Calculations on rhombohedral Sb$_{4}$Te$_{3}$ [R-3m] (-1.5% [11-20] uniaxial strain) with MACE-MPA-0 (machine-learned potential) yield an energy relative to the unstrained cell of 0.852 meV/atom and a uniaxial stress, positive in tension of -0.545 GPa.

With PET-OMat-S (machine-learned potential), we obtain for Y4LuP5 [I4/m] (+3% biaxial strain in the (001) plane, other dimensions held) an energy relative to the unstrained cell of 25.62 meV/atom and a mean in-plane stress, positive in tension of 5.614 GPa.

With r2SCAN meta-GGA, we obtain for rhombohedral NaZn$_{4}$As$_{3}$ [R-3m] (+1.6% [11-20] uniaxial strain) an energy relative to the unstrained cell of 1.636 meV/atom and a uniaxial stress, positive in tension of 1.637 GPa.

Calculations on 2H beta-CuCNS (-3% [11-20] uniaxial strain) with CHGNet 0.3.0+D3(BJ) (machine-learned potential) yield an energy relative to the unstrained cell of -7.933 meV/atom and a uniaxial stress, positive in tension of 0.111 GPa.

Calculations on rhombohedral Co$_{4}$NiCu$_{3}$ [R-3m] (biaxially strained by +1% in the (10-10) plane, cell otherwise fixed) with PET-OMat-S (machine-learned potential) yield an energy relative to the unstrained cell of 2.791 meV/atom and a mean in-plane stress, positive in tension of 3.874 GPa.

Calculations on trigonal Mg$_{3}$Nb$_{6}$O$_{11}$ [P-3m1] (-0.75% equibiaxial strain in (10-10)) with DFT (PBEsol) yield an energy relative to the unstrained cell of 1.622 meV/atom and a mean in-plane stress, positive in tension of -2.674 GPa.

Calculations on orthorhombic RhNiAgIn$_{3}$ [Amm2] (-1% equibiaxial strain in (001)) with BEEF-vdW (remark: doubtful) yield an energy relative to the unstrained cell of 1.812 meV/atom.

With DFT (PBEsol), we obtain for trigonal Mg$_{6}$SeS$_{2}$Te$_{3}$ [P31m] (+0.5% equibiaxial strain in (0001)) an energy relative to the unstrained cell of 0.285 meV/atom and a mean in-plane stress, positive in tension of 0.335 GPa.

With PET-OMat-S (machine-learned potential), we obtain for cubic Ni$_{2}$CuSn [Fm-3m] (+1% [110] uniaxial strain) an energy relative to the unstrained cell of -0.216 meV/atom and a uniaxial stress, positive in tension of -0.437 GPa.

Calculations on gamma′-TiCo$_{3}$ (+1.5% equibiaxial strain in (110)) with MEAM (force field) yield an energy relative to the unstrained cell of 5.668 meV/atom and a mean in-plane stress, positive in tension of 5.079 GPa.

With MACE-MPA-0 (machine-learned potential), we obtain for trigonal Co$_{2}$AlSi$_{2}$ [P-3m1] (-1% equibiaxial strain in (0001)) an energy relative to the unstrained cell of 2.658 meV/atom and a mean in-plane stress, positive in tension of -3.465 GPa.

With PET-OMat-S (machine-learned potential), we obtain for triclinic CuWO$_{4}$ (-1.2% equibiaxial strain in (001)) an energy relative to the unstrained cell of 2.109 meV/atom and a mean in-plane stress, positive in tension of -2.457 GPa.

Calculations on orthorhombic Ba$_{4}$Mg$_{4}$AsP$_{3}$O$_{2}$ [Amm2] (-1.5% equibiaxial strain in (010)) with SevenNet-0+D3(BJ) (machine-learned potential) yield an energy relative to the unstrained cell of 2.228 meV/atom and a mean in-plane stress, positive in tension of -1.058 GPa.

Calculations on orthorhombic SiS$_{2}$ [Ibam] (+2% [001] uniaxial strain) with r2SCAN+D3(BJ) yield an energy relative to the unstrained cell of 3.876 meV/atom and a uniaxial stress, positive in tension of 2.656 GPa.

With DFT (PBEsol), we obtain for Ti$_{4}$AlN$_{3}$ MAX phase (shear strain of +3.6% between the [1-100] and [11-20] directions) an energy relative to the unstrained cell of 6.812 meV/atom and a shear stress of 5.479 GPa.

With MACE-MPA-0 (machine-learned potential), we obtain for trigonal CdHg$_{3}$Zn$_{4}$Se$_{8}$ [P3m1] (biaxially strained by +1.6% in the (10-10) plane, cell otherwise fixed) an energy relative to the unstrained cell of 4.478 meV/atom and a mean in-plane stress, positive in tension of 1.601 GPa.

Calculations on ZrTiSe2S2 [P2/m] (+1.5% biaxial strain in the (100) plane) with r2SCAN+D3(BJ) yield an energy relative to the unstrained cell of 4.545 meV/atom and a mean in-plane stress, positive in tension of 2.248 GPa.

Calculations on tetragonal Ti$_{4}$CrN$_{4}$ [I4/m] (+2.4% equibiaxial strain in (001)) with HISS (remark: doubtful) yield an energy relative to the unstrained cell of 15.67 meV/atom and a mean in-plane stress, positive in tension of 9.818 GPa.

With SG4, we obtain for kesterite Cu$_{2}$ZnSnS$_{4}$ (-1.2% [110] uniaxial strain) an energy relative to the unstrained cell of 0.774 meV/atom and a uniaxial stress, positive in tension of -0.986 GPa.

With DFT (PBEsol), we obtain for rhombohedral In$_{3}$Ga$_{4}$Sb$_{4}$As$_{3}$ [R3m] (+3.6% equibiaxial strain in (0001)) an energy relative to the unstrained cell of 22.05 meV/atom and a mean in-plane stress, positive in tension of 3.286 GPa.

Calculations on tetragonal Pt$_{4}$Ag$_{2}$InGa [P4/mmm] (-1% equibiaxial strain in (001)) with PET-MAD-S 1.6 (machine-learned potential) yield an energy relative to the unstrained cell of 1.859 meV/atom and a mean in-plane stress, positive in tension of -1.889 GPa.

Calculations on cubic Cr$_{3}$Co [Pm-3n] (-1.6% [001] uniaxial strain) with DFT-LDA (remark: doubtful) yield an energy relative to the unstrained cell of 3.969 meV/atom and a uniaxial stress, positive in tension of -7.689 GPa.

Calculations on hexagonal Mo$_{2}$In$_{2}$C [P6$_{3}$/mmc] (biaxially strained by +2% in the (0001) plane, cell otherwise fixed) with MACE-MPA-0 (machine-learned potential) yield an energy relative to the unstrained cell of 10.41 meV/atom and a mean in-plane stress, positive in tension of 4.715 GPa.

Calculations on tetragonal Sr$_{3}$Al$_{2}$O$_{6}$ [I4/mmm] (+2.4% equibiaxial strain in (100)) with rigid-ion Morse (force field) yield an energy relative to the unstrained cell of 3.806 meV/atom and a mean in-plane stress, positive in tension of 1.847 GPa.

With HSE06 hybrid DFT, we obtain for hexagonal Ti$_{3}$Al [P6$_{3}$/mmc] (biaxially strained by +2.4% in the (10-10) plane, cell otherwise fixed) an energy relative to the unstrained cell of 16.25 meV/atom and a mean in-plane stress, positive in tension of 6.332 GPa.

With r2SCAN meta-GGA, we obtain for Au8In [I4/mmm] (-1.5% uniaxial strain along [110]) an energy relative to the unstrained cell of 0.300 meV/atom and a uniaxial stress, positive in tension of -0.355 GPa.

Calculations on trigonal Sr$_{3}$Mg$_{2}$Ag$_{2}$Bi$_{4}$ [P-3m1] (+2.4% equibiaxial strain in (0001)) with r2SCAN meta-GGA yield an energy relative to the unstrained cell of 11.03 meV/atom and a mean in-plane stress, positive in tension of 2.294 GPa.

Calculations on cubic TiNb$_{15}$ [Pm-3m] (biaxially strained by +2.4% in the (110) plane, cell otherwise fixed) with PET-OMAD-S (machine-learned potential) yield an energy relative to the unstrained cell of 17.82 meV/atom and a mean in-plane stress, positive in tension of 6.567 GPa.

Calculations on tetragonal CaNi$_{2}$As$_{2}$ [P4/nmm] (-3% equibiaxial strain in (001)) with PET-OMAD-S (machine-learned potential) yield an energy relative to the unstrained cell of 11.49 meV/atom and a mean in-plane stress, positive in tension of -3.752 GPa.

Calculations on cubic InN (shear strain of +2.25% between the [110] and [001] directions) with MACE-MPA-0 (machine-learned potential) yield an energy relative to the unstrained cell of 1.751 meV/atom and a shear stress of 1.540 GPa.

Calculations on tetragonal BaSr$_{3}$Zr$_{4}$O$_{12}$ [P-42m] (+0.5% equibiaxial strain in (001)) with DFT (PBEsol) yield an energy relative to the unstrained cell of 0.574 meV/atom and a mean in-plane stress, positive in tension of 1.420 GPa.

Calculations on monoclinic Cu$_{2}$SiSe$_{3}$ [Cc] (biaxially strained by +4.5% in the (100) plane, cell otherwise fixed) with PET-OMat-S (machine-learned potential) yield an energy relative to the unstrained cell of 37.68 meV/atom and a mean in-plane stress, positive in tension of 5.620 GPa.